r2SCAN meta-GGA gives a pair made of substitutional C and a Co interstitial in diamond cubic silicon (Fd-3m) (charge state 0, C_2v symmetry) (remark: further local modes may be missing) an average C–Si bond length (4 bonds of the defect C, 64-site supercell, single k-point) of 1.997 angstrom and a total spin moment m_spin of 1 Bohr magnetons.